Crystal	Symmetry	Method	Enthalpy of formation [eV per atom]
intermetallic AcAuPb	F-43m, No. 216	DFT (r2SCAN)	-0.83
calcium copper gallium carbide Ca2CuGaC6	P-6m2, No. 187	DFT (r2SCAN)	-0.21